RhCu2 (space group P-3m1, #164), Co_Rh center, 1 out of 9
functional: rev-vdW-DF2
density of states N(E) averaged over approximately EF ± 0.4 eV: 0.775 states/eV per atom
DOS spin polarization near EF: -12.67 %
total magnetic moment per cell: 2.522 μB
largest on-site spin moment: 1.522 μB

ScAu (space group Pm-3m), Y substituting for Sc, 1 in 16
functional: r2SCAN
substitutional energy: 0.0 eV

β-As2Te3, 2D form, 2-layer-thick film
functional: MS2
electron band mass: 0.06 m_e

CsReF6 (space group R-3, #148), (11-20)-oriented surface, film 8.0 angstroms in thickness
functional: PBEsol
E_surf: 0.1 J m⁻²

PtGeTe (space group P213, #198)
functional: PBEsol
mean atomic volume: 20 Å3/atom

FeAlSi (space group I4mm, #107), Vac_Si (q = 0) center, 27-atom cell, μi = μi(pure element)
functional: OFR2
remark: doubtful: it includes the strain energy of another functional's geometry
E_f: 0.0 eV

HfTi5Nb2N8 (space group I4/mmm)
functional: AM05
density of states N(E) averaged over approximately EF ± 0.4 eV: 0.422 states/eV per atom

Ca2YZn3, thin (110)-oriented layer, about 8 Å thick, with strontium in place of the outermost calcium
functional: HSE06
E_vac − EF: 3.1 eV

Y5Sn3 (space group I4/mcm), (101) surface, 10.8 Å film
functional: PBEsol
E_surf: 1.1 J m⁻²

fluorite-type AuAl2, Rh_Al center, 1 out of 32
functional: HSE06
remark: doubtful
density of states N(E) averaged over approximately EF ± 0.4 eV: 0.296 states/eV per atom

CaTlSbCl6 (space group P312), (11-20) surface, 7.0 Å film
functional: HSE06
calculated Eg^dir: 4.272 eV

In3Ga2As3Sb2 (space group Imm2, #44), (100)-oriented surface, film 8.6 angstroms in thickness
functional: SOGGA
remark: doubtful: it includes the strain energy of another functional's geometry
E_surf: 0.5 J m⁻²

ScIn3S6 (space group R3, #146), As_S center (site 2 of 2), 1 out of 18
functional: HSE06
remark: doubtful: it includes the strain energy of another functional's geometry
substitutional energy: 2.3 eV

Ca2ScAg3 (space group P4/mmm, #123)
functional: HSE12s
stiffness matrix element C33: 71.26 GPa
stiffness matrix element C44: 14.80 GPa
Poisson's ratio from the Hill-averaged bulk and shear moduli: 0.334

TiFeSi (space group Pnma, #62)
functional: LDA
remark: doubtful: it includes the strain energy of another functional's geometry
enthalpy of formation: -0.9 eV atom⁻¹

RhCu5 (space group P4/mmm, #123), (110)-oriented surface, film 3.7 angstroms in thickness
functional: r2SCAN+rVV10
E_vac − EF: 4.9 eV

PtNb2Te6 (space group C2/m, #12), 2D form, 1L
functional: HSE06
remark: doubtful: it includes the strain energy of another functional's geometry
enthalpy of formation: -0.5 eV atom⁻¹

Ra2MgF6 (space group I4/mmm), neutral F vacancy (2-fold site), 45-atom cell
functional: DD-RSH-CAM
calculated width of the largest electronic gap close to EF: 7.104 eV
calculated E_LUMO − E_HOMO: 3.580 eV
total magnetic moment per cell: 1 μB
largest on-site spin moment: 0.029 μB

Ag6Al (space group R-3, #148)
functional: MVS
density of states N(E) averaged over approximately EF ± 0.2 eV: 0.289 states/eV per atom

Al7P4As3 (space group R3, #146)
functional: revTPSS
mean atomic volume: 22 Å3/atom

NaCdVO4 (space group Cmcm, #63), P_O center (2-fold site), 1 out of 16
functional: HSE06
cell parameter a: 6.017 angstrom
unit-cell parameter b: 9.388 angstrom
cell parameter along the c axis: 7.070 angstrom
mean nearest-neighbor distance dNN of the dopant site: 2.300 angstrom
per-atom volume change ΔV/V0: 6.011 %

Sr2Au2Al (space group Fdd2, #43), (100)-oriented surface, film 8.1 angstroms in thickness
functional: LDA
density of states N(E) averaged over approximately EF ± 0.2 eV: 0.504 states/eV per atom

VAu3 (space group Pmmn, #59), Ta_V center, 1 out of 8
functional: PBEsol
density of states N(E) averaged over approximately EF ± 0.4 eV: 0.815 states/eV per atom
DOS spin polarization near EF: 10.13 %
total magnetic moment per cell: 2.016 μB
largest on-site spin moment: 2.112 μB

Ru8PbB9 (space group Cc, #9), middle one of the dopant pairs
functional: HSE12+SOC
density of states N(E) averaged over approximately EF ± 0.4 eV: 0.169 states/eV per atom

CrSeI (space group P21/m, #11)
functional: TM
remark: doubtful
mh* (harmonic average over directions): 1.331 m_e

TiCrC (space group R3m, #160), (11-20)-oriented surface, film 8.9 angstroms in thickness
functional: LDA
E_vac − EF: 3.4 eV

HfAlC2 (space group P4/mmm, #123)
functional: r2SCAN
cell parameter a: 3.200 angstrom
cell parameter along the c axis: 4.462 angstrom
volumetric mass density: 8.341 g cm⁻³
average nearest-neighbor distance: 2.231 angstrom
minimum interatomic distance: 2.231 angstrom

Hf2TaRu (space group P4/mmm, #123), (110)-oriented surface, film 11.3 angstroms in thickness
functional: rVV10
E_vac − EF: 4.4 eV

Ti3Pd5 (space group P4/mmm, #123), Sn_Pd center (next to 2 Pd and 8 Ti), 1 out of 20
functional: PBEsol
substitutional energy: 0.1 eV

PtNiO2 (space group R-3m, #166), (11-20)-oriented surface, film 5.7 angstroms in thickness
functional: r2SCAN
remark: not the ground state
magnetization M: 0.2 μB/atom

AuCu4Sn3 (space group Pmm2, #25)
functional: HSE06
density of states N(E) averaged over approximately EF ± 0.4 eV: 0.314 states/eV per atom

Pd2NiAu (space group P4/mmm, #123), Hg_Au center, 1 out of 8
functional: PBEsol
cell parameter a: 2.793 angstrom
cell parameter along the c axis: 7.314 angstrom
average distance from the impurity site to the 12 nearest atoms: 2.833 angstrom
per-atom volume change ΔV/V0: 0.492 %